Simulation summary

[PBEsol on r2SCAN geometries] orthorhombic-phase Hf₀.₅Zr₀.₅O₂ layer contacted on both sides by W(001), with oxygen added at 6.0 atoms nm⁻², W vacancy (in the electrode's outer plane that the polarization points towards; nearest its centre are O at 1.4 Å, W at 2.2 Å and O at 2.3 Å) in a stack (remark: atoms' shifts narrowly missed their lab check; one small model of the interface; the stack has a lower, rebuilt form; includes a wider rearrangement of the stack; atoms move off their sites): defect-induced initial-state ΔEB(Zr 3d) for one atom at a distance of 2.9 Å from the defect center = 0.85 eV, defect-induced initial-state ΔEB(O 1s) for one atom at a distance of 2.9 Å from the defect center = 0.03 eV, defect-induced initial-state W 4f binding-energy shift for one atom 3.1 Å from the defect center (lower-valued of 2 site types at that distance) = -0.04 eV, initial-state W 4f BE shift due to the defect for the atom with the higher of 2 distinct values 3.1 Å from its center = 0.16 eV, defect-induced initial-state ΔEB(W 4f) for one atom at a distance of 3.4 Å from the defect center = -0.34 eV, defect-induced initial-state ΔEB(O 1s) for one atom at a distance of 3.5 Å from the defect center = 0.39 eV